Calculated properties

crystal; space group; method; bulk modulus [GPa]
YIr2Si2; I4/mmm; r²SCAN; 188